First-principles data

| compound | symmetry | case | functional | density of states N(E) averaged over approximately E$_F$ ± 0.4 eV [states/eV per atom] |
|---|---|---|---|---|
| PdIrY$_2$C | P4/mmm | neutral Ir vacancy defect, 40-atom simulation cell | r2SCAN+SOC | 0.391 |
| WVGeSi$_3$ | P4mm | - | SOGGA | 0.315 |